| Compound | Symmetry | Case | Functional | Remark | Binding-energy shift of the Al 2p photoemission peak from its position in the defect-free material [eV] |
|---|---|---|---|---|---|
| α-Al2O3 | R-3c | Si on Al's site next to interstitial O, charge -1, atom: Al with 7 O at 1.82 to 2.36 Å, 2.0 Å from the defect | PBEsol ΔSCF on r2SCAN geometries | such values missed their lab check, which had only other elements | -0.29 |